Simulation summary

Calculations on Ag2MgGeSe4 in Ama2 with r2SCAN meta-GGA yield a ΔHf of -0.54 eV per atom. With DFT (PBEsol), we obtain for AlYSc2N4 in Cm (remark: doubtful: it relaxed to a cell whose proportions differ from the given one's by over 8%) a ΔHf of -1.71 eV per atom. Calculations on Cd2AgPt3 in P4/mmm with MS2 (remark: doubtful: it includes the strain energy of another functional's geometry) yield a ΔHf of -0.20 eV per atom. With DFT (PBEsol), we obtain for CuSrSCl in P4/nmm a ΔHf of -1.42 eV per atom. Calculations on TiZr2HfTe8 in P2/m with HSE06+D3(BJ) yield a ΔHf of -0.97 eV per atom. With MS-B86bl, we obtain for WNb3Hf2N6 in Amm2 (remark: doubtful: it includes the strain energy of another functional's geometry) a ΔHf of -1.00 eV per atom. Calculations on Ca2FeMoO6 in Fm-3m with DFT (PBEsol) yield a ΔHf of -2.27 eV per atom. With BLYP, we obtain for NiBaSe2O8 in R-3 (remark: doubtful: it includes the strain energy of another functional's geometry) a ΔHf of -0.94 eV per atom. Calculations on C8H8BrNSe2 in P21 with rVV10 yield a ΔHf of -0.03 eV per atom. With HSE06 hybrid DFT, we obtain for MgGeO3 in R3 (R3 ordering, 62% unlike pairs) a ΔHf of -2.13 eV per atom. When MgGeO3 (phase not stated) is measured, the formation enthalpy is -1208.3 kJ/mol (298 K). Calculations on Zn2Hg2CdTe5 in R3m with vdW-DF2 yield a ΔHf of -0.26 eV per atom. With r²SCAN+D3(BJ), we obtain for InSeCl in Pmmn a ΔHf of -0.98 eV per atom. Calculations on CdPdPtGe2 in I-4m2 with DFT (PBEsol) yield a ΔHf of -0.23 eV per atom. With OFR2, we obtain for Sc4PAsBi2 in P2/m a ΔHf of -1.14 eV per atom. With PET-OMat-S (machine-learned potential), we obtain for La2Ir3CuGa4 in P-4m2 a ΔHf of -0.64 eV per atom. Calculations on La2Zn3Ag5 in C2 with DFT (PBEsol) yield a ΔHf of -0.19 eV per atom. Calculations on TaNbGe in P4/nmm with DFT-LDA (remark: doubtful: it includes the strain energy of another functional's geometry) yield a ΔHf of -0.35 eV per atom. With r2SCAN meta-GGA, we obtain for ZnIn2SnN4 in Pm a ΔHf of -0.05 eV per atom. With DFT-LDA, we obtain for TiHgCdSe4 in I-4 a ΔHf of -0.55 eV per atom. Calculations on Ca6LiNa2N3Te3 in C2/m with r2SCAN meta-GGA yield a ΔHf of -1.21 eV per atom. With BEEF-vdW, we obtain for InZr4TiN4 in Cm (remark: doubtful: it includes the strain energy of another functional's geometry) a ΔHf of -0.79 eV per atom. With MS0, we obtain for Cu2CdI4 in I-42m a ΔHf of -0.42 eV per atom. Calculations on Ga2InB2P5 in R3m with MACE-MPA-0 (machine-learned potential) yield a ΔHf of -0.04 eV per atom. With MS2, we obtain for B2 CoAl in Pm-3m (remark: doubtful: it includes the strain energy of another functional's geometry) a ΔHf of -0.62 eV per atom. In experiments on CoAl (Pm-3m), the formation enthalpy is -108.4 kJ/mol (B2). With r2SCAN meta-GGA, we obtain for C4Cl3CoO4Sn in R3 (remark: doubtful: it includes the strain energy of another functional's geometry) a ΔHf of -0.85 eV per atom. With PET-OMat-S (machine-learned potential), we obtain for CuNb2Hf in P4/mmm a ΔHf of 0.11 eV per atom. Calculations on Cu2CrGeSe4 in Pmn21 with GAM (remark: doubtful: it includes the strain energy of another functional's geometry) yield a ΔHf of -0.13 eV per atom. With DFT (PBEsol), we obtain for CoTaGe2 in P4/nmm a ΔHf of -0.31 eV per atom. With r2SCAN meta-GGA, we obtain for Na2MgH4 in I4/mmm a ΔHf of -0.28 eV per atom. With SCAN+rVV10, we obtain for ZnIrBa2O6 in Fm-3m a ΔHf of -2.07 eV per atom. With PET-OMat-S (machine-learned potential), we obtain for Sn3CoAu3 in R-3 a ΔHf of 0.01 eV per atom. Calculations on Na2Au2SeS5 in C2 with DFT (PBEsol) yield a ΔHf of -0.34 eV per atom.